DFT results

Crystal & System & Theory & Remark & Eth (thermochemical, 0 K) [eV] \\
\hline
the gas-phase dissociative electron attachment e⁻ + Fe(CO)4(NH3) → Fe(CO)4⁻ + NH3 & - & PBE0-D3(BJ)//ωB97X-D3(BJ) & not checked against measurements; the double hybrid and the other functionals disagree & -1.27 \\
gas-phase dissociative electron attachment e⁻ + BH(NHMe)2 → BH(NHMe)⁻ + NHMe & - & B2GP-PLYP-D3(BJ)//ωB97X-D3(BJ) & not checked against measurements & 5.35 \\
gas-phase dissociative ionization e⁻ + CH2(SiMe3)2 → (CH3)3SiCHSi(CH3)3⁺ (rearranged) + H + 2 e⁻ & parent molecule: bis(trimethylsilyl)methane & ωB97M-V//ωB97X-D3(BJ) & not checked against measurements & 10.16 \\
production of CF₃⁻ plus HfCl₃ by dissociative attachment of a free electron to vapor-phase Hf(CF₃)Cl₃ & - & B2GP-PLYP-D3(BJ)//ωB97X-D3(BJ) & not checked against measurements & 1.48 \\
the gas-phase ion-pair formation e⁻ + TaO2Br → TaO2⁺ + Br⁻ + e⁻ & - & r2SCAN-D4//ωB97X-D3(BJ) & not checked against measurements & 9.38 \\
gas-phase dissociative electron attachment e⁻ + InH(OEt) → InH + OEt⁻ & - & r2SCAN-D4//ωB97X-D3(BJ) & not checked against measurements & 0.37 \\
F atom elimination from WH₂F₃ upon gas-phase electron capture to leave the WH₂F₂⁻ anion & - & CCSD(T)//ωB97X-D3(BJ) & not checked against measurements; a ground state's spin is unsure & 3.75 \\
gas-phase ion-pair formation e⁻ + AlCl3(NHMe2) → AlCl2(NHMe2)⁺ + Cl⁻ + e⁻ & - & ωB97M-V//ωB97X-D3(BJ) & not checked against measurements & 7.65 \\
gas-phase dissociative ionization e⁻ + SiH3(NsBu2) → SiH3⁺ + NsBu2 + 2 e⁻ & - & B2GP-PLYP-D3(BJ)//ωB97X-D3(BJ) & not checked against measurements & 11.71 \\
gas-phase dissociative ionization e⁻ + InMe2(NiPr2) → InMe(NiPr2)⁺ + CH3 + 2 e⁻ & - & ωB97M-V//ωB97X-D3(BJ) & not checked against measurements & 8.28 \\
gas-phase dissociative electron attachment e⁻ + MoO2Et → MoO2 + C2H5⁻ & - & B2GP-PLYP-D3(BJ)//ωB97X-D3(BJ) & not checked against measurements & 3.47 \\
the gas-phase dissociative ionization e⁻ + AsO2F → AsOF⁺ + O + 2 e⁻ & - & B2GP-PLYP-D3(BJ)//ωB97X-D3(BJ) & not checked against measurements & 14.02 \\
gas-phase dissociative ionization e⁻ + MoCl5(SMe2) → MoCl4(SMe2) + Cl⁺ + 2 e⁻ & - & PBE0-D3(BJ)//ωB97X-D3(BJ) & not checked against measurements & 14.72 \\
gas-phase dissociative electron attachment e⁻ + GeHEt3 → GeEt3⁻ + H & - & ωB97M-V//ωB97X-D3(BJ) & not checked against measurements & 2.29 \\
gas-phase electron–WSCl collision process yielding the WS⁺ fragment ion, a neutral Cl atom and 2 free electrons & - & B2GP-PLYP-D3(BJ)//ωB97X-D3(BJ) & not checked against measurements; spin-contaminated & 12.21 \\
F atom elimination from GaHF upon gas-phase electron capture to leave the GaH⁻ anion & - & ωB97M-V//ωB97X-D3(BJ) & not checked against measurements & 3.90 \\
process e⁻ + Ga(NCO) → Ga⁻ + NCO (DEA, gas phase) & - & ωB97M-V//ωB97X-D3(BJ) & not checked against measurements; an atom's spin-orbit lowering may be too small & 4.42 \\
gas-phase ion-pair formation e⁻ + Si(O)MeF → SiOF⁻ + CH3⁺ + e⁻ & - & PBE0-D3(BJ)//ωB97X-D3(BJ) & not checked against measurements & 10.87 \\
reaction WF₄Cl₂(g) + e⁻ → WF₄Cl⁺(g) + Cl⁻(g) + e⁻ & - & PBE0-D3(BJ)//ωB97X-D3(BJ) & not checked against measurements & 8.25 \\
electron-induced loss of a singly charged hydrogen cation from gas-phase RuH(CO) leaving neutral Ru(CO) and 2 free electrons & - & r2SCAN-D4//ωB97X-D3(BJ) & not checked against measurements & 16.44 \\
gas-phase dissociative ionization e⁻ + AlMe2(NHtBu) → AlMe(NHtBu) + CH3⁺ + 2 e⁻ & - & PBE0-D3(BJ)//ωB97X-D3(BJ) & not checked against measurements & 13.37 \\
dissociative (e,2e) ionization of gas-phase BH₃(PH₃) to PH₃⁺ and neutral BH₃ & - & B2GP-PLYP-D3(BJ)//ωB97X-D3(BJ) & not checked against measurements & 10.58 \\
gas-phase dissociative ionization e⁻ + Rh(CO)(CNMe) → Rh(CO) + CNMe⁺ + 2 e⁻ & CNMe: methyl isocyanide & PBE0-D3(BJ)//ωB97X-D3(BJ) & not checked against measurements & 13.05 \\
gas-phase electron–HCN collision process yielding the CH⁺ fragment ion, a neutral N atom and 2 free electrons & parent molecule: hydrogen cyanide & CCSD(T)//ωB97X-D3(BJ) & - & 20.10 \\